the reaction AlCl* + H* → Al* + HCl* on Al-terminated Al3Ti(110) by r²SCAN+rVV10//rev-vdW-DF2 (remark: this method puts whole depositions too far uphill) -> reaction energy at infinite separation of the adsorbed species 1.76 eV
C_i at the asymmetric 22° GB (10 -9 -1 7)/(5 -11 6 7), hcp Ru, 101 sites prescreened with a machine-learned potential, this one at rank 63 from the most stable, 0.84 solute atoms per square nanometre by PBEsol (remark: not checked against measurements) -> solute energy relative to that at its most favourable site in bulk Ru (negative values indicate a segregation tendency) -0.43 eV